DFT results

* SiO2 in C2221: DFT (PBEsol) effective mass of electrons 0.55 m₀ [measured: SiO2 (amorphous): electron mass = 0.5 m_e (film, tunnelling effective mass, thermally grown thin oxide, Fowler-Nordheim tunnelling)]
* PbFCl in P63/mmc, -1% uniaxial strain along [0001]: SCAN (remark: doubtful) effective mass of electrons 0.59 m₀
* InAl₃O₆ in Cm: DFT (PBE) effective mass of electrons 0.34 m₀
* Cu2AlGaO4 in P-3m1: DFT (PBEsol) effective mass of electrons 0.54 m₀
* TiPt₂S₂Se₄, 2D sheet, εxx = +2%, other strain components zero, x ∥ shortest lattice vector: DFT-LDA (remark: doubtful: the k-points may have missed a band edge, or a crossing of bands) effective mass of electrons 1.07 m₀
* TaNbO₅ in Pmm2, (001)-plane biaxial strain: +2%, cell clamped out of plane: DFT (PBE) effective mass of electrons 0.57 m₀
* Li₄BaN₂ in I4₁/amd, -0.5% (110) biaxial strain: PBE+D3(BJ) effective mass of electrons 0.30 m₀
* BaPbZr2O6 in Amm2: DFT (PBE) effective mass of electrons 0.66 m₀
* TiSi₂O₆ in C2, -1% (100) biaxial strain: r2SCAN meta-GGA (remark: doubtful) effective mass of electrons 7.09 m₀
* Ga4B3P7 in Cm, +1.5% uniaxial strain along [001]: GLLB-SC effective mass of electrons 0.33 m₀
* Sn₃SiGe₅C₉ in P31m: DFT (PBEsol) effective mass of electrons 0.32 m₀
* Ti₂Si₃C₅ in P3m1: GLLB-SC effective mass of electrons 0.81 m₀
* cubic barium metatitanate in Pm3̄m: DFT (PBE) effective mass of electrons 0.61 m₀ [measured: BaTiO3 (phase not stated): electron mass = 10 m_e (smallest effective mass, slightly oxygen-deficient)]
* SnSi₇C₈ in P3m1, +2.4% (0001) biaxial strain: r2SCAN meta-GGA effective mass of electrons 0.38 m₀
* rock-salt sodium bromide in Fm3̄m, at a pressure of 3 GPa: GLLB-SC effective mass of electrons 0.35 m₀
* molybdic anhydride, 2D sheet, biaxial strain ε∥ = +0.75%: DFT-LDA effective mass of electrons 0.63 m₀
* ScMg₂TaO₆ in Fm3̄m: DFT-LDA effective mass of electrons 0.27 m₀
* SnZr₃O₈ in Amm2, with the lattice vectors of CeZr₃O₈: rev-vdW-DF2 effective mass of electrons 0.62 m₀
* ZrGeSi₂O₈ in P2/m, +1% (100) biaxial strain: r2SCAN meta-GGA effective mass of electrons 0.71 m₀
* CaCdS₂O₈ in Amm2: DFT (PBEsol) effective mass of electrons 0.51 m₀
* BiSbSe₃, 2D sheet: DFT (PBEsol) effective mass of electrons 0.11 m₀
* SnGeSi₄O₁₂ in C2, -1% (001) biaxial strain: DFT (PBE) effective mass of electrons 0.65 m₀
* TiO2 in P42/mnm, on the lattice of SnO2: DFT (PBEsol) (remark: doubtful) effective mass of electrons 1.04 m₀ [measured: unstrained TiO2 (anatase, I41/amd): electron mass = 1 m_e (single crystal)]
* YAlGaN₃ in P3m1, with the lattice vectors of YScGaN₃: DFT (PBE) effective mass of electrons 0.38 m₀
* cubic K₂Sn₂O₃, (111)-plane biaxial strain: +1.6%, cell clamped out of plane: WC (remark: doubtful) effective mass of electrons 0.73 m₀
* Be2TeS in P-4m2: DFT (PBEsol) effective mass of electrons 0.34 m₀
* RbCl in Pm-3m, +1% biaxial strain in the (110) plane: DFT (PBE) effective mass of electrons 0.37 m₀ [measured: unstrained RbCl (Fm-3m): electron mass = 1 m_e (polaron mass, low magnetic field, approximate, cyclotron resonance)]
* stannic sulfide in Fd3̄m: DFT (PBEsol) effective mass of electrons 0.40 m₀
* titanium orthosilicate in Cmmm, (001)-plane biaxial strain: +1%, cell clamped out of plane: r2SCAN meta-GGA effective mass of electrons 0.90 m₀
* SnSiC₂ in P3m1, -2.4% (0001) biaxial strain: DFT (PBE) effective mass of electrons 0.49 m₀
* GeSi5N8 in Pm, -2% biaxial strain in the (010) plane: rev-vdW-DF2 effective mass of electrons 0.50 m₀
* Na₂OsO₄ in P6̄2m, -3.6% (0001) biaxial strain: GLLB-SC effective mass of electrons 8.13 m₀